## Li2UF8 (lithium uranium fluoride) (space group I4/mmm, tetragonal)
LDA+U+SOC results
calculated bandgap: 2.66 eV